First-principles data

r²SCAN on HSE06 geometries predicts that Y on Al's site next to Zn on Al's site in wurtzite AlN in P63mc (charge 0, spin 1/2, about Cs symmetry, nucleus: N with 2 Al at 1.86 to 1.87 Å, 1 Zn at 2.07 Å and 1 Y at 2.17 Å, with the most spin) has a ¹⁴N NQCC of 4.32 MHz and a site spin magnetisation (Voronoi-cell integration) of 0.539 electrons.

r²SCAN on HSE06 geometries predicts that the Si-vacancy pair (Si_B–V_N) in h-boron nitride in P6_3/mmc (at the measured lattice, charge +1, spin 1/2, about C2 symmetry, nucleus: N with 2 B at 1.44 to 1.47 Å and 1 Si at 1.71 Å, 2.83 Å from the atom with the most spin, mean of 2 alike) has a ¹⁴N NQCC of 0.60 MHz and a site spin magnetisation (Voronoi-cell integration) of 0.024 electrons.